Compound  Space group  Functional  Result
monoclinic Sn2Ni4Ca3  C2/m  r²SCAN  field gradient Vzz (Sn) 17.0 ×10²¹ V/m²; field gradient's asymmetry (Sn) 0.24
C24H12B2N4S4  P-1  HSE  theoretical band gap 1.08 eV
monoclinic AgVO5As  P2_1/c  r²SCAN+U  volume 12.2 Å³/atom
trigonal PuLaKCl6  P-31c  r²SCAN+rVV10  energy above hull 103 meV/atom; cohesive energy 4.34 eV/atom; density 3.57 g/cm³; formation energy with spin-orbit coupling -2.448 eV/atom
rhombohedral Pt7SrBa2B2  R-3m  r²SCAN  states at the Fermi level per eV per atom of its element (Ba 5d) 0.20; states at the Fermi level per eV per atom of its element (Sr 4d) 0.076; states at the Fermi level per eV per atom of its element (Pt 5d) 0.13; states at the Fermi level per eV per atom of its element (B 2p) 0.18
trigonal TaTi2Ba3O9  P-3m1  r²SCAN  Curie Weiss temperature 327 K
rhombohedral WHgCs2Cl6  R-3m  r²SCAN+U+rVV10  energy above hull 110 meV/atom; density 3.98 g/cm³
cubic Bi3AgBa4O12  Im-3m  r²SCAN  electrons per atom (filled shells, Bi 6p) 1.1; band centre from the Fermi level (filled shells, Bi 6p) -4.74 eV; electrons per atom (filled shells, O 2p) 5.1; band centre from the Fermi level (filled shells, O 2p) -2.56 eV